PET-OMat-S (machine-learned potential) run on orthorhombic HgMg3S4 [Pmn21], Bi replacing Mg (site 2 of 2), 1 of 12 replaced finished: energy of substitution = 3.31 eV
PET-OMat-S (machine-learned potential) run on cubic ZnIrYLa [F-43m], Gd replacing La, 1 of 8 replaced finished: energy of substitution = -0.31 eV
r2SCAN run on orthorhombic magnesium heptaboride [Imma], Hg replacing B (site 1 of 5), 1 of 28 replaced finished: energy of substitution = 7.65 eV
HSE06 run on YAlGe [I4/mmm], Zn substituting for Al, 1 in 10 finished: energy of substitution = -0.07 eV
N12 run on LN-type zinc metatitanate, Re replacing Zn, 1 of 8 replaced (remark: doubtful: it includes the strain energy of another functional's geometry) finished: energy of substitution = 2.98 eV
SOGGA run on hexagonal NiMg5 [P-62m], Ca replacing Mg (next to 10 Mg and 2 Ni), 1 of 30 replaced finished: energy of substitution = 0.53 eV
HSE06 run on hexagonal Co3CaB2 [P6/mmm], Lu replacing Ca, 1 of 6 replaced finished: energy of substitution = -1.08 eV
PBEsol run on tetragonal SnV3 [P4/mmm], In replacing Sn, 1 of 8 replaced finished: energy of substitution = 0.63 eV
r2SCAN run on monoclinic tungsten diarsenide [C2/m], Te replacing W, 1 of 12 replaced finished: energy of substitution = 3.42 eV
LDA run on monoclinic arsenic(III) selenide [C2/m], B replacing As (6-fold site), 1 of 12 replaced (remark: doubtful: it includes the strain energy of another functional's geometry) finished: energy of substitution = 1.22 eV
SOGGA run on beta-WB [Cmcm], Ga substituting for B, 1 in 14 finished: energy of substitution = 3.28 eV
r²SCAN+rVV10 run on cubic trinickel silicide [Pm-3m], Bi replacing Si, 1 of 8 replaced (remark: doubtful: it includes the strain energy of another functional's geometry) finished: energy of substitution = 3.18 eV
PET-OMat-S (machine-learned potential) run on Mn6CoPt [P4/mmm], Fe substituting for Co, 1 in 4 finished: energy of substitution = 0.25 eV
r2SCAN run on stannite CCdTS, vanadium replacing Cd, 1 of 4 replaced finished: energy of substitution = 0.49 eV
PBEsol run on rhombohedral MgK2C2O6 [R-3m], B replacing C, 1 of 8 replaced finished: energy of substitution = -0.71 eV
OFR2 run on InGaP2 [P-4m2], Te substituting for P (next to 4 In), 1 in 12 (remark: doubtful: it includes the strain energy of another functional's geometry) finished: energy of substitution = 1.22 eV